Relaxed structures from a DFT study of the gas-phase ligand exchange Rh(CH2CHCH2)(CO)2 + SiCl(CH3)3 → RhCl(CO)2 + Si(CH2CHCH2)(CH3)3

They can include metastable forms and fragments. Learned potentials proposed many of the starting structures.

The products' complex (8 C, 1 Cl, 14 H, 2 O, 1 Rh and 1 Si atoms, singlet), relaxed in ωB97X-D3(BJ):
27
pbc="F F F"
Rh -1.434 1.494 -1.211
C 1.346 -0.022 -0.628
H 1.854 0.908 -0.325
H 2.138 -0.713 -0.976
C 0.437 0.202 -1.796
H -0.112 -0.676 -2.151
C 0.369 1.329 -2.575
H -0.171 1.306 -3.525
H 1.038 2.177 -2.396
C -0.468 2.714 -0.196
O 0.143 3.462 0.413
C -3.092 1.927 -0.378
O -4.096 2.161 0.094
C -0.275 0.251 2.054
H -0.49 -0.281 2.995
H -1.23 0.611 1.646
H 0.349 1.125 2.3
Si 0.586 -0.916 0.871
C 2.016 -1.723 1.773
H 1.661 -2.258 2.668
H 2.537 -2.451 1.13
H 2.754 -0.974 2.102
C -0.613 -2.204 0.248
H -0.123 -2.91 -0.443
H -1.46 -1.742 -0.284
H -1.017 -2.79 1.089
Cl -2.648 -0.01 -2.502

An intermediate (8 C, 1 Cl, 14 H, 2 O, 1 Rh and 1 Si atoms, singlet), relaxed in ωB97X-D3(BJ):
27
pbc="F F F"
Rh -0.764 -0.346 0.805
C -0.859 -1.898 2.824
H -0.295 -1.159 3.397
H -1.772 -2.304 3.27
C -0.355 -2.453 1.675
H -0.933 -3.262 1.209
C 0.71 -1.85 0.883
H 0.999 -2.394 -0.021
H 1.552 -1.402 1.419
C -1.655 -1.211 -0.591
O -2.21 -1.751 -1.427
C -2.124 1.03 1.129
O -2.856 1.875 1.309
C 0.024 2.692 -0.706
H -1.039 2.89 -0.914
H 0.616 3.256 -1.447
H 0.265 3.072 0.296
Si 0.427 0.871 -0.865
C -0.071 0.369 -2.611
H 0.515 0.974 -3.323
H 0.142 -0.691 -2.823
H -1.136 0.554 -2.819
C 2.268 0.579 -0.734
H 2.781 1.226 -1.465
H 2.526 -0.465 -0.971
H 2.644 0.816 0.27
Cl 0.601 0.98 2.231
